[HSE06 hybrid DFT] GaN (gallium nitride), nitrogen–gallium divacancy (V(N)–V(Ga)), net charge +3, electron spin 3/2, roughly Cs local symmetry (remark: a state with opposed spins is lower; the ground state is unsure): net spin magnetization summed over all Ga sites = -0.03 electrons, net spin magnetization summed over all N sites = 3.03 electrons
[RPBE//rev-vdW-DF2] NH_ad → H_ad + N_ad on RhSi(011) (MnP-type, Si-terminated, axes b < a < c) (remark: not checked against measurements): Δ_rE for separately adsorbed species = 0.57 eV
[rev-vdW-DF2] an adatom of Cl on free-standing monolayer 1T-SnSe2 (remark: a carrier spreads over the cell; one charge is never the lowest in HSE06 (negative U); its spin or shape changed in this method; such values missed their lab check): (0/+) thermodynamic transition level above the valence band edge = 0.38 eV, (0/+) thermodynamic transition level below the conduction band edge = 0.34 eV, ε(+1/0) − E_vac = -5.80 eV, (−/0) thermodynamic transition level above the valence band edge = 0.91 eV, (−/0) thermodynamic transition level below the conduction band edge = -0.20 eV, ε(0/-1) − E_vac = -5.26 eV
[RPBE] interstitial N at the coincidence interface of C54 TiSi2(001) with Ta-terminated WC-type TaN(0001), 1.38 nm² per solute atom, 7:19 coincidence of surface unit cells, 4.2° in-plane rotation, strain in TaN of -1.2% and -1.8%, a-axis shortest and c-axis longest (remark: the same calculation in r2SCAN missed its lab check; an idealized interface, with no sites tried inside the TaN; the conductor would break within itself first): solute-induced change in the work of separation per solute atom in the Rice-Wang model, solute on the TiSi2 side after fracture (negative = embrittling) = -0.20 eV
[r²SCAN+rVV10//rev-vdW-DF2] an adlayer of NO on Al-terminated γ-TiAl(110), 1.37 nm² cell (remark: not checked against measurements; at best metastable in rev-vdW-DF2; a structure isn't fully relaxed; the energy of spin polarization is rev-vdW-DF2's; the slab's lower magnetic state isn't used): mean energy of adsorption per adsorbed species at 11.0 nm⁻² (more negative = stronger binding, zero = unbound) = -2.78 eV
[optB88-vdW//rev-vdW-DF2] SiBr adsorbed on Si-terminated HfSi(210) (axes b < c < a) (remark: the same calculation in rev-vdW-DF2 missed its lab check; some starts fell apart, so it may be short-lived): formation energy referenced to gas-phase SiH4, HBr and H2 = -1.47 eV
[PBEsol ΔSCF on r²SCAN+rVV10 geometries] β-Si3N4(0001) (6.0 NH2/nm², 6.0 NH/nm²), Al atom (in CH5AlN; bonded to N and C, and to 3 N of the surface) of the adsorbed product of the step N-AlMe2* + NH3 → N-AlMe(NH2)* + CH4 (earlier: AlMe3 monomer binds at N-H and loses Me as CH4), areal coverage of 0.67 per square nanometer (remark: its lab check passed, but had no case like this; its calibration, in a metal, may not carry over; the product may have lower forms): Al 2p3/2 binding energy (referenced to the vacuum level of the adsorbate-free surface, calibrated to one measured line) = 76.90 eV
[ωB97M-V//PBE0-D3(BJ)] gas-phase reaction SnF4(AsH3) → SnF4 + AsH3 (remark: not checked against measurements): bond dissociation enthalpy at 298 K = 39.7 kJ/mol, Δ_rG (298 K, 1 bar) = 1 kJ/mol, Δ_rG (500 K, 1 bar) = -27 kJ/mol, Δ_rG (700 K, 1 bar) = -54 kJ/mol